DFT results

When BCl$_{3}$ adsorbed on Cl-terminated Si(100)-(2×1) with one Cl per dimer atom (coverage 0.85 per nm², intact) is calculated with RPBE-D3//r2SCAN+rVV10 (remark: not checked against measurements), the E$_{ads}$ (negative for stable adsorption) is -0.22 eV.

We ran r2SCAN meta-GGA on an In atom (bonded to 6 O; 3.04 Å from the defect) at interstitial H (charge -1; as a hydroxyl; nearest metals Ga at 2.3 Å, Ga at 2.6 Å, In at 2.9 Å, Ga at 2.9 Å and Zn at 3.0 Å) in a-InGaZnO$_{4}$ model prepared by cooling at 270 K/ps (remark: such values missed their lab check, which had only other elements; a learned potential made the glass; metals trap two of the electrons, and in HSE06 such forms are almost never as stable as charge +1; includes a lasting rearrangement of the glass) and found that its ¹¹⁵In nuclear quadrupole coupling constant (C_Q) is 166 MHz and its quadrupolar asymmetry parameter η$_{Q}$ is 0.52.

We ran rev-vdW-DF2 on HCOOH on clean β-Mo$_{2}$N(001) (coverage 0.69 per nm², intact) (remark: the same calculation in r2SCAN+rVV10 missed its lab check; the surface is metastable, as it has a lower form) and found that its E$_{ads}$ (negative for stable adsorption) is -1.72 eV.

When solid Ti(C6H6NO)2(OiPr)2 (C6H6NO has SMILES [O-]Cc1ccccn1) (molecular crystal, space group P21/c, 4 formula units per primitive cell) is calculated with PBE0-D4//rev-vdW-DF2 (remark: the same calculation in rev-vdW-DF2 missed its lab check on differences between like compounds), the electronic sublimation energy (no vibrational corrections) is 145.1 kJ mol⁻¹, the molar enthalpy of sublimation at T = 298 K, taken as the electronic sublimation energy minus 2RT is 140.1 kJ mol⁻¹ and the D4 vdW part of the vibrationless sublimation energy is 129.7 kJ mol⁻¹.

We ran LAK + Boltzmann transport with a constant mean free path on Pd5TlP (P4/mmm) (r2SCAN structure) (remark: not checked against measurements) and found that its orbital MR (B ⊥ I, Bλ = 100 T nm, three-axis average) is 1.0 %, its orbital MR (B ⊥ I, Bλ = 1000 T nm, three-axis average) is 37 %, its longitudinal Lorentz-force magnetoresistance Δρ/ρ$_{0}$ (three-axis mean, B × mean free path = 100 T nm) is 0.27 % and its longitudinal Lorentz-force magnetoresistance Δρ/ρ$_{0}$ (three-axis mean, B × mean free path = 1000 T nm) is 9.2 %.

We ran r2SCAN+rVV10 on t-HfO$_{2}$:Al (P42/nmc) with 6.25% Al on the cation sublattice and 1.56% charge-compensating V_O on the O sublattice (clamped to the polar phase's (001) plane at +2% biaxial strain, in its own lowest orientation, one quasi-random Hf30Al2O63 cell) (remark: the tetragonal cell is distorted, and is tetragonal only on average) and found that its mean atomic charge of Al from Bader analysis is 2.58 e, its mean atomic charge of Hf from Bader analysis is 2.73 e and its mean atomic charge of O from Bader analysis is -1.38 e.

We ran HSE06 on r2SCAN geometries on an O atom (bonded to 1 In and 3 Zn; 3.54 Å from the defect) at an O vacancy (charge +2; the missing O was bonded to 1 Ga and 3 Zn; nearest metals Zn at 2.1 Å, Ga at 2.3 Å, Zn at 2.5 Å, Zn at 2.6 Å and Zn at 3.1 Å) in In-Ga-Zn oxide (amorphous, 1:3:6 metal atomic ratio) (remark: such values missed their lab check; a learned potential made the glass; includes a lasting rearrangement of the glass; the sign means little, as η is near 1) and found that its ¹⁷O QCC (C_Q) is -3.15 MHz.

We ran ωB97M-V without VV10//ωB97X-D3(BJ) on gaseous Co(SiCl3)(CO) (name: carbonyl(trichlorosilyl)cobalt) (remark: not checked against measurements) and found that its isotropic static electronic polarizability is 16.8 Å³.